[r2SCAN + spin-orbit coupling] CoNi4Rh2Ir (P2/m): Co orbital moment for magnetization along [1 0 −0.43] = 0.100 μB, Ir orbital moment for magnetization along [1 0 −0.43] = 0.082 μB, Co orbital moment for magnetization along [1 0 0.60] = 0.090 μB, Ir orbital moment for magnetization along [1 0 0.60] = 0.082 μB
[r2SCAN + spin-orbit coupling] hexagonal Mn3Sc2Si (P63/mmc, No. 194): μ_orb of Sc (spins ∥ b) = -0.001 μB, μ_orb of Mn (spins ∥ b) = 0.009 μB, orbital moment per Sc atom (M ∥ c) = 0.002 μB, orbital moment per Mn atom (M ∥ c) = 0.010 μB
[r2SCAN + spin-orbit coupling] trigonal CrTeSe (P3m1, No. 156): orbital moment per Cr atom (M ∥ c) = -0.004 μB, orbital moment per Te atom (M ∥ c) = 0.010 μB, orbital moment per Se atom (M ∥ c) = 0.005 μB, m_orb(Cr) for M ∥ a = 0.011 μB, m_orb(Te) for M ∥ a = 0.013 μB, m_orb(Se) for M ∥ a = 0.005 μB
[r2SCAN + spin-orbit coupling] FeAlO3 (Pnma): μ_orb of Fe (spins ∥ b) = 0.017 μB, m_orb(Fe) for M ∥ a = 0.017 μB
[r2SCAN + spin-orbit coupling] orthorhombic HfMnSe3 (Ama2, No. 40): orbital moment per Mn atom (M ∥ c) = 0.015 μB, orbital magnetic moment of manganese with spins along [130] = 0.017 μB
[r2SCAN + spin-orbit coupling] Cr2Pd9Sb (P4/mmm): orbital moment per Cr atom (M ∥ c) = 0.021 μB, m_orb(Cr) for M ∥ a = 0.021 μB
[r2SCAN + spin-orbit coupling] hexagonal Ga3FeTa2 (P63/mmc, No. 194): orbital moment per Ta atom (M ∥ c) = -0.015 μB, m_orb(Ta) for M ∥ a = -0.019 μB
[r2SCAN + spin-orbit coupling] triclinic Sn2CrF6 (P-1, No. 2): Cr orbital moment for magnetization along [1 0.27 −0.17] = -0.034 μB, Cr orbital moment for magnetization along [−0.14 0.80 1] = -0.011 μB
[r2SCAN + spin-orbit coupling] tetragonal GaRu2Mg2 (P4/mbm, No. 127): orbital moment per Ru atom (M ∥ c) = 0.050 μB, orbital moment per Ga atom (M ∥ c) = -0.002 μB, m_orb(Ru) for M ∥ a = 0.052 μB, m_orb(Ga) for M ∥ a = 0.002 μB
[r2SCAN + spin-orbit coupling] tetragonal Ni2Cr (I4/mmm, No. 139): orbital moment per Cr atom (M ∥ c) = -0.007 μB, orbital magnetic moment of chromium with spins along [1 −1 0] = 0.004 μB
[r2SCAN + spin-orbit coupling] NbFeSn2 (I4mm): orbital magnetic moment of iron with spins along [012] = 0.065 μB, Fe orbital moment for magnetization along [0 1 −0.02] = 0.058 μB
[r2SCAN + spin-orbit coupling] tetragonal Rh2NiCo (P4/mmm, No. 123): orbital moment per Rh atom (M ∥ c) = 0.061 μB, m_orb(Ni) for M ∥ a = 0.054 μB, m_orb(Rh) for M ∥ a = 0.072 μB
[r2SCAN + spin-orbit coupling] monoclinic Pt2Ni (C2/m, No. 12): Ni orbital moment for magnetization along [0.77 0 1] = 0.027 μB, μ_orb of Ni (spins ∥ b) = -0.003 μB
[r2SCAN + spin-orbit coupling] cubic AlCuCoHf (F-43m, No. 216): orbital magnetic moment of hafnium with spins along [1 −1 1] = 0.006 μB, orbital magnetic moment of hafnium with spins along [110] = 0.004 μB
[r2SCAN + spin-orbit coupling] monoclinic FeNi2Se4 (C2/m, No. 12): Ni orbital moment for magnetization along [1 −0.06 −0.14] = 0.051 μB, Fe orbital moment for magnetization along [1 −0.06 −0.14] = 0.086 μB, Ni orbital moment for magnetization along [0 1 −0.02] = 0.051 μB, Fe orbital moment for magnetization along [0 1 −0.02] = 0.075 μB
[r2SCAN + spin-orbit coupling] TiFeSi (P-62m): orbital moment per Fe atom (M ∥ c) = 0.038 μB, m_orb(Ti) for M ∥ a = -0.007 μB, m_orb(Fe) for M ∥ a = 0.041 μB
[r2SCAN + spin-orbit coupling] tetragonal Rh4Mn3Si (I4/mmm, No. 139): orbital moment per Rh atom (M ∥ c) = 0.002 μB, m_orb(Rh) for M ∥ a = 0.005 μB
[r2SCAN + spin-orbit coupling] tetragonal Al5Ru4Co (P4/mmm, No. 123): m_orb(Co) for M ∥ a = 0.037 μB, orbital moment per Co atom (M ∥ c) = 0.040 μB
[r2SCAN + spin-orbit coupling] tetragonal AuPd2Mn (P4/mmm, No. 123): orbital moment per Mn atom (M ∥ c) = 0.006 μB, orbital moment per Pd atom (M ∥ c) = 0.008 μB, orbital magnetic moment of manganese with spins along [110] = 0.011 μB, orbital magnetic moment of palladium with spins along [110] = 0.004 μB, orbital magnetic moment of gold with spins along [110] = 0.016 μB
[r2SCAN + spin-orbit coupling] V2Pd2Pt (Cmmm): V orbital moment for magnetization along [1 0.01 0] = 0.005 μB
[r2SCAN + spin-orbit coupling] orthorhombic Pt2Fe (Cmcm, No. 63): orbital moment per Fe atom (M ∥ c) = 0.081 μB, μ_orb of Fe (spins ∥ b) = 0.088 μB
[r2SCAN + spin-orbit coupling] Ni5RhZn4 (P4/mmm): orbital moment per Rh atom (M ∥ c) = 0.074 μB, m_orb(Rh) for M ∥ a = 0.072 μB
[r2SCAN + spin-orbit coupling] monoclinic Pt5Co (C2/m, No. 12): μ_orb of Co (spins ∥ b) = 0.035 μB, Co orbital moment for magnetization along [0.03 0 1] = 0.054 μB
[r2SCAN + spin-orbit coupling] orthorhombic VMnF4 (Cmmm, No. 65): orbital moment per Mn atom (M ∥ c) = 0.002 μB, m_orb(Mn) for M ∥ a = 0.002 μB